crystal	space group	system	theory	remark	isotropic hyperfine constant a(²⁹Si) [MHz]	anisotropic ²⁹Si hyperfine constant b (A∥ = a + 2b) [MHz]
α-quartz SiO2	P3221	Mg on Si's site next to a vacancy of O, charge +1, spin 1/2, about C1 symmetry, nucleus: Si with 4 O at 1.59 to 1.67 Å, 1.67 Å from the atom with the most spin	DFT-HSE06	HSE06, which gave the structure, may spread the hole too far; the isotropic part lacks core polarization	32.6	-0.85
4H-SiC	P63mc	Ge on Si's site next to a vacancy of C, 4H polytype, charge -1, spin 1/2, on the hexagonal site of C and the hexagonal site of Si, about C1 symmetry, nucleus: Si with 3 C at 1.89 to 2.00 Å and 1 Si at 2.56 Å, 3.07 Å from the atom with the most spin	PBEsol on HSE06 geometries	the isotropic part lacks core polarization	-51.4	-4.88
Si (silicon)	-	substitutional zinc dopant complexed with an iron interstitial, charge 0, spin 2, about Cs symmetry, nucleus: Si with 4 Si at 2.36 to 2.40 Å and 1 Fe at 2.91 Å, 2.91 Å from the atom with the most spin, mean of 2 alike	DD-PBE0 on HSE06 geometries	the isotropic part lacks core polarization	-6.42	-0.51
β-silicon nitride	-	substitutional phosphorus on the silicon site complexed with a hydrogen interstitial, charge -1, spin 1/2, about C1 symmetry, nucleus: Si with 4 N at 1.73 to 1.75 Å, 2.91 Å from the atom with the most spin	r²SCAN on HSE06 geometries	this charge is never the stable one; the isotropic part lacks core polarization	-30.5	-2.10